Calculated properties

| Formula | Space group | System | Functional | Remark | Result |
|---|---|---|---|---|---|
| ferroelectric LiTaO3 | R3c | Fe on Ta's site | r2SCAN with HSE06 band edges | less sure for a partly filled d or f shell; an unsure finite-size correction; the carriers may be the host's own; a charge may not be stable; the host's gap is unsure; this method missed its lab check | ε(+5/+4) − Ev 0.40 eV; Ec − ε(+5/+4) 5.04 eV |
| Ge(110) with every top Ge atom bearing a single H | - | etch step (*Ge)GeF3 + F(g) → *Ge• + GeF4(g) (F• breaking the last Ge-Ge back bond; once the site has reacted with 2 HF), 1.36 nm² cell | r2SCAN+rVV10 | - | zero-point vibrational energy correction to the overall reaction energy, separated reactants to separated products 0.05 eV |
| amorphous oxide of Ga and Zn in the atomic ratio 5:1 | - | O atom (neighbours Ga at 1.75 Å (which has 4 O), Ga at 1.79 Å (5 O)), defect-free, quenched sample 4, 1 eV broadening, energy scale calibrated to ZnO's measured peak | LAK with a full core hole on r2SCAN geometries | not checked against measurements; a learned potential made the glass | O K-edge absorption intensity at the top of peak 1 of 3 (as a cross section) 0.71 Mb; cross section at the 2nd of 3 maxima in the O K-edge NEXAFS 0.86 Mb; oxygen K-edge X-ray absorption cross section at peak 3 of 3 0.41 Mb |
| regular Si-Si bond with added OH near the interface of SiO2 on Si0.75Ge0.25(001) strained to Si | - | 1.6 Å into the Si0.75Ge0.25 from interface 1 | DFT-HSE06 | one site in one model; a metastable level; a lower structure may be missing; its depth differs with its charge; this method missed its lab check | Fermi level position above the Si0.75Ge0.25 VBM where the stable charge state changes between 0 and -1 0.53 eV |
| amorphous multicomponent oxide with In, Ga and Zn cations in a mole ratio of 1:1:2 | - | Ga atom (bonded to 4 O; 3.73 Å from the defect) at an O vacancy with one H 3.7 Å away (charge -1; as H on metal; the missing O was bonded to 2 Ga and 1 Zn; the metals nearest to the vacant site are Zn at 1.4 Å, In at 1.9 Å, Zn at 2.3 Å, Ga at 3.0 Å and Zn at 3.3 Å) | DFT-r2SCAN | not checked against measurements; a learned potential made the glass; metals trap two of the electrons, and in HSE06 such forms are almost never as stable as charge +1; without the cell's charged background, about 0.2 eV higher per unit of positive charge; with the core hole its sign may differ | initial-state gallium 1s core-electron binding energy minus its mean value in the film without defects 0.11 eV; initial-state Ga 1s core-level binding energy shift relative to the same atom in the defect-free structure -0.18 eV |
| Ga adatom on free-standing O-doped 1H-WS2 monolayer (one upper-face S replaced by O) | - | where it lands from above, in a periodic sheet of 81 atoms | HSE06+rVV10 on r2SCAN+rVV10 geometries | the spin state depends on the k-mesh | highest occupied eigenvalue aligned to the electrostatic vacuum potential on the atom's side -3.92 eV; LUMO level, with the atom-side vacuum level as zero -3.66 eV |
| w-aluminum nitride | - | sulfur dopant on a nitrogen site complexed with a silicon dopant on an aluminum site (SN–SiAl), charge +1, spin 1/2, about Cs symmetry, nucleus: Al with 4 N at 1.88 to 1.94 Å, 2.65 Å from the atom with the most spin, mean of 2 alike | r2SCAN on HSE06 geometries | the isotropic part lacks core polarization | ²⁷Al isotropic hyperfine coupling constant -13.5 MHz; ²⁷Al dipolar hyperfine coupling b (A∥ = a_iso + 2b) 5.24 MHz |
| 4H-silicon carbide | P63mc, No. 186 | chlorine dopant on a carbon site complexed with a vanadium dopant on a silicon site, 4H polytype, charge -1, spin 3/2, on the hexagonal site of C and the hexagonal site of Si, about Cs symmetry, nucleus: V with 3 C at 1.99 to 2.00 Å and 1 Cl at 2.34 Å, part of the defect and with the most spin | DFT-HSE06 | transition-metal guests' couplings missed their lab check; the orbital term is left out, and may be large | ⁵¹V principal hyperfine parameter Aii closest to zero -1.05 MHz; intermediate-magnitude principal value of the ⁵¹V hyperfine tensor 3.56 MHz; principal ⁵¹V hyperfine coupling constant of largest magnitude 129 MHz; core part of the ⁵¹V Fermi-contact hyperfine constant AFC -185 MHz |
| elementary step CH2CC* → CHCC* + H* at the Si/Ti-terminated (0001) surface of Ti5Si3 | - | - | harmonic transition-state theory on rev-vdW-DF2 | this method missed its lab check on barriers; the program warned about an electronic state | log10 of the forward rate constant in s⁻¹ at 200 °C 4.5; log10 of the forward rate constant in s⁻¹ at 300 °C 5.9; log10 of the forward rate constant in s⁻¹ at 400 °C 7.0; log₁₀(k_−1/s⁻¹), reverse step, per site with θ = 1 for each reacting adsorbate, T = 300 °C -4.7 |
| HF-induced cleavage of the Si-C bond of SiF3-CH2OH in water (cluster model of an as-deposited or plasma-treated low-k film) | - | 3 further explicit waters, etchant at 1 mol/L, associative path | DLPNO-CCSD(T)/CBS//B3LYP-D4 plus ωB97M-V/SMD solvation | this method missed its lab check | free energy of the pre-reaction complex with respect to the isolated reactants at 25 °C 28.8 kJ/mol; relative Gibbs free energy of TS1 (Si-F bond forming and 2 H transfers, 25 °C, separated reactants set to zero) 41.1 kJ/mol; relative Gibbs energy of the intermediate adduct (25 °C, separated reactants taken as zero) 2.3 kJ/mol; Gibbs energy of the second transition state relative to the separated reactants (Si-O forms, Si-C breaks and 3 H transfers, 25 °C) 132.4 kJ/mol; relative free energy of the product complex (PC) at 25 °C, with the sum of the isolated reactants set to zero -108.5 kJ/mol |
| bare, unpassivated NiSi(010) (space group No. 62, Pnma setting, b shortest) | - | C atom (bonded to O and Cr, and to Si and Ni of the surface) of intact adsorbed Cr(CO)6, coverage 0.89 per nm² | r2SCAN+rVV10 | the thin slab distorts; the surface is metastable, as it has a lower form; at best metastable, as a reacted form is lower | bonded C–O distance 1.37 Å; bonded C–Cr distance 2.10 Å; carbon–silicon bond distance to the surface 1.88 Å; carbon–nickel bond distance to the surface 2.04 Å; height along the surface normal, measured from the adsorbate-free slab's topmost heavy atom 1.3 Å |
| O vacancy with added 2 H near the interface of Hf0.5Zr0.5O2/SiO2 on Si(001) | - | 0.1 Å into the amorphous Hf0.5Zr0.5O2 from interface 2, the first interface of SiO2 with Hf0.5Zr0.5O2 | TASK | one site in one model; shallow levels aren't counted; includes a wider rearrangement of the stack | stable defect charge state q from VBM to CBM of Si 0.00 e |
| bulk fcc Cu without defects | - | pulled normal to (410) at 0 K with the lateral lattice held and no shear, in its smallest cell, which allows no slip | RPBE | not checked against measurements | σ_ideal (peak normal tensile stress) 19.0 GPa |
| substitutional C on an O site near the amorphous Al2O3/amorphous InGa3Zn2O8 interface | - | 1.8 Å into the amorphous InGa3Zn2O8 from interface 1 | DFT-HSE06 | one site in one model; one charge is only metastable; the glass itself may hold the carrier; includes a wider rearrangement of the stack; an unsure charge correction; this method missed its lab check | (+4/+2) charge transition level above the a-InGa3Zn2O8 VBM 2.87 eV |
| the reaction SiHI3* → SiHI2* + I* on Ni-terminated δ-Ni2Si(100) (axes b < a < c) precovered with 15.3 Si per nm² | - | 1.05 nm² cell | r2SCAN+rVV10//rev-vdW-DF2 | the same calculation in rev-vdW-DF2 missed its lab check on clean surfaces' barriers | activation barrier relative to the adsorbed reactant 0.45 eV; reverse Ea relative to isolated adsorbed products 1.49 eV; energy of the activated complex relative to the reactant in the gas phase -0.29 eV |
| amorphous oxide of Ga and Zn in the atomic ratio 1:1 | - | Zn atom (bonded to 4 O at 1.91 to 2.01 Å), defect-free, quenched sample 7 | HSE06 on r2SCAN geometries | such values missed their lab check; a learned potential made the glass | ⁶⁷Zn quadrupole coupling constant (C_Q) 19.2 MHz |